We ran SevenNet-l3i5 (machine-learned potential) on BNbO4 (space group No. 216) and found that its bulk modulus B is 127 GPa. When AgCu3Al2 (space group No. 156) is calculated with DFT-PBEsol, the bulk modulus B is 127 GPa. We ran vdW-DF-C09 on Sr2SCl2 (space group No. 12) and found that its bulk modulus B is 28 GPa. When NbAu4 (space group No. 87) is calculated with SevenNet-l3i5 (machine-learned potential), the bulk modulus B is 149 GPa. When Ba2N2F (space group No. 15) is calculated with PET-MAD-S 1.6 (machine-learned potential), the bulk modulus B is 28 GPa. We ran PET-OMat-S (machine-learned potential) on Ta2Nb2As7P (space group No. 1) and found that its bulk modulus B is 119 GPa. When Sc4ZrN5 (space group Immm) is calculated with PET-MAD-S 1.6 (machine-learned potential), the bulk modulus B is 206 GPa. We ran MACE-MPA-0+D3(BJ) (machine-learned potential) on LaSeS (space group Cm) and found that its bulk modulus B is 53 GPa. We ran DFT-PBEsol on ZrTi4Mn (space group No. 12) and found that its bulk modulus B is 128 GPa. We ran DFT-HSE06 on K3Au3As2 (space group No. 166) and found that its bulk modulus B is 23 GPa. We ran PET-OMat-S+D3(BJ) (machine-learned potential) on Ga2SiTe (space group No. 122) and found that its bulk modulus B is 53 GPa. We ran DFT-PBEsol on ZrIrP (space group P-62m) and found that its bulk modulus B is 233 GPa. When La2Ni2O5 (space group P42/m) is calculated with DFT-PBEsol, the bulk modulus B is 147 GPa. When TiNbMoZn (space group P4mm) is calculated with DFT-PBEsol, the bulk modulus B is 167 GPa. When Co2AgCu2Al5 (space group No. 8) is calculated with DFT-PBEsol, the bulk modulus B is 137 GPa. When Co2Ni3Cu2 (space group No. 107) is calculated with EAM (force field), the bulk modulus B is 152 GPa. We ran DFT-r2SCAN on zircon-type ScAsO4 and found that its bulk modulus B is 163 GPa. Experimentally, WSi2 (I4/mmm) has a bulk modulus of 222 GPa. We ran PET-OMAD-S (machine-learned potential) on hexagonal WSi2 (space group No. 180) and found that its bulk modulus B is 215 GPa. We ran DFT-r2SCAN on SrTe3 (space group No. 113) and found that its bulk modulus B is 30 GPa. When ordered WSe1.5Te0.5 (space group No. 10) is calculated with rVV10, the bulk modulus B is 48 GPa. When Cs2Sr2STe2 (space group No. 12) is calculated with DFT-r2SCAN, the bulk modulus B is 13 GPa. We ran EAM (force field) on Pd2Cu3Ag2 (space group No. 8) and found that its bulk modulus B is 140 GPa. When Hf3Co2NiSi3 (space group No. 156) is calculated with DFT-PBEsol, the bulk modulus B is 154 GPa. We ran SevenNet-0+D3(BJ) (machine-learned potential) on K2Cd2F2Br3Cl (space group Pm) and found that its bulk modulus B is 17 GPa.